First-principles data

1. Mg₃TeO₆ (magnesium orthotellurate) (No. 148), temperature: 600: Boltzmann equation in PET-MAD, on a structure that the potential relaxed and DFT didn't κ_C/(κ_P + κ_C) at 600 K (phonon BTE, ML potential) 21.58 %, four-phonon scattering fraction for heat-carrying phonons at 600 K (BTE, MLIP) 11.1 %, mean free path above which phonons carry half of the heat at 600 K (Boltzmann transport, machine-learned potential) 13.8 nm, MLIP lattice thermal conductivity in the a direction at 600 K from the phonon BTE 4.09 W/m·K, MLIP-based phonon thermal conductivity in the b direction at 600 K from Boltzmann transport theory 4.09 W/m·K, κ_L,c(600 K) from MLIP + phonon BTE 3.73 W/m·K